r2SCAN+rVV10 run on CF4 adsorbed on hydroxylated m-HfO2(-111), 2.3 terminal + 2.3 bridging OH nm⁻², coverage 0.76 per nm², intact finished: adsorbate charge state from Bader charge analysis (net charge, electron gain negative) = -0.02 e, VL shift upon adsorption = -0.16 eV
rev-vdW-DF2 run on acac adsorbed on Al/Sc-terminated Al3Sc(111), acac: acetylacetonate finished: sum of net atomic Bader charges over the adsorbate = -1.39 e, work function change upon adsorption at one adsorbate per 1.16 nm² = -0.92 eV, ω_max of the adsorbate (harmonic) = 3114 cm-1
rev-vdW-DF2 run on B-precovered Rh(111) (23.8 B per nm²) with adsorbed RhF, 1.01 nm² cell (remark: the surface itself rearranges; a bond is so stretched that an adsorbate may be little more than its pieces; the layer rearranges into a lower form than its reference; the layer has a lower arrangement that the search missed) finished: sum of net atomic Bader charges over the adsorbate = -0.91 e, change in work function due to adsorption = -0.08 eV, ω_max of the adsorbate (harmonic) = 591 cm-1
rev-vdW-DF2 run on SiCH3 adsorbed on Cu(111) finished: sum of net atomic Bader charges over the adsorbate = 0.38 e, work function change upon adsorption at one adsorbate per 0.9 nm² = -0.61 eV, ω_max of the adsorbate (harmonic) = 3028 cm-1
r2SCAN+rVV10 run on CO adsorbed on bare Cu2O(111), coverage 0.81 per nm², intact (remark: distant slab atoms move, so it may depend on the cell's size; the surface is metastable, as it has a lower form) finished: adsorbate charge state from Bader charge analysis (net charge, electron gain negative) = -0.09 e, VL shift upon adsorption = -0.16 eV
r2SCAN+rVV10 run on InMe3 adsorbed on 4H-SiC(0001), with one OH on each top Si atom, coverage 1.02 per nm², intact (remark: an idealized termination) finished: adsorbate charge state from Bader charge analysis (net charge, electron gain negative) = 0.01 e, VL shift upon adsorption = 0.29 eV
rev-vdW-DF2 run on SiH2I on the Si-precovered (16.9 atoms nm⁻²), Si-terminated tetragonal MoSi2(112) surface, 1.24 nm² cell (remark: the surface itself rearranges; the layer rearranges into a lower form than its reference; the layer has a lower arrangement that the search missed) finished: sum of net atomic Bader charges over the adsorbate = -0.10 e, change in work function due to adsorption = -0.20 eV, ω_max of the adsorbate (harmonic) = 2152 cm-1
r2SCAN+rVV10 run on AsH3 adsorbed on bare W(110), coverage 0.88 per nm², intact (remark: at best metastable, as a reacted form is lower in r2SCAN+rVV10) finished: adsorbate charge state from Bader charge analysis (net charge, electron gain negative) = 0.02 e, adsorbate-induced work function change = -0.55 eV